Calculated properties

magnesium telluride (No. 164), (01-14) face / r2SCAN+rVV10 / surface energy γ 0.13 J/m2
MgBe8C3N2 (P-3m1), (10-12) surface / r2SCAN meta-GGA / surface energy γ 1.77 J/m2
Ir7Fe5 (No. 65), (010) face / r2SCAN meta-GGA / surface energy γ 2.82 J/m2
AlInMn2Ti4 (No. 115), (111) face / r2SCAN meta-GGA / surface energy γ 2.01 J/m2